DFT results

Calculations on the (112) BaMg2F6 surface (P4/mmm, No. 123) with r²SCAN yield a surface energy of 0.61 J m⁻².
Calculations on the (021) SrPtIn4 surface (Cmcm, No. 63) with r²SCAN+rVV10 yield a surface energy of 1.01 J m⁻².
Calculations on the (310) B2 YMg surface with r²SCAN yield a surface energy of 1.11 J m⁻².
With r²SCAN+rVV10, we obtain for the (011) surface plane of silicon monoselenide (SiSe) (Pnma, No. 62) a surface energy of 0.18 J m⁻².
Calculations on the (01-2) Tl2Te3O7 surface (P-1, No. 2) with r²SCAN yield a surface energy of 0.15 J m⁻².
Calculations on the (10-11) ordered PbTe0.5Se0.5 surface (R-3m, No. 166) with r²SCAN+rVV10 yield a surface energy of 0.47 J m⁻².
With r²SCAN, we obtain for the (310) Ag2CdGeS4 surface (Pna21, No. 33) (remark: perhaps lowered by a distortion) a surface energy of 0.33 J m⁻².
Calculations on the (10-1) Zn2Sn2As3P surface (C2, No. 5) with r²SCAN+rVV10 yield a surface energy of 0.94 J m⁻².
With r²SCAN, we obtain for the (111) Rb2HgAsBr6 surface (Fm-3m, No. 225) a surface energy of 0.00 J m⁻².
With r²SCAN, we obtain for the (100) surface plane of strontium zirconium selenide (SrZrSe3) (Pnma, No. 62) a surface energy of 0.44 J m⁻².
Calculations on the (010) surface of MgAg5Al2 (Fmm2) with r²SCAN yield a surface energy of 0.92 J m⁻².
With r²SCAN, we obtain for the (11-20) surface of Ta2Cr3Si (P63/mmc) (no spin) a surface energy of 3.27 J m⁻².
With r²SCAN+rVV10, we obtain for the (010) In5PbSb3Te surface (P1, No. 1) a surface energy of 0.56 J m⁻².
Calculations on the (20-1) MgSiAsP surface (Cc, No. 9) with r²SCAN yield a surface energy of 0.82 J m⁻².
Calculations on the (0001) surface of AcHf2N3 (P-3m1) with r²SCAN yield a surface energy of 1.26 J m⁻².
Calculations on the (10-12) CaHgSn surface (P63mc, No. 186) with r²SCAN yield a surface energy of 0.68 J m⁻².